First-principles data

FeAsO4 [Pnma, orthorhombic]
functional: r²SCAN+U
ρ_calc: 4.54 g/cc
ΔE vs. competing phases: -29 meV per atom
measured: FeAsO4 (monoclinic, P21/c): density = 4.32 g/cm³ (single crystal, specific gravity)